Crystal & Case & Method & Remark & 0/-1 trap level above the Si0.75Ge0.25 valence band edge [eV] \\
\hline
germanium vacancy close to the interface between SiO2 and Si0.75Ge0.25(110) strained to the Si lattice constant & 2.6 Å inside the Si0.75Ge0.25 layer from interface no. 2, 4-fold Si coordination & DFT-r2SCAN & one site in one model; includes a wider rearrangement of the stack; the defect moves or rebonds away from this site; not converged with the cell's size; the same calculation in HSE06 missed its lab check & 0.29 \\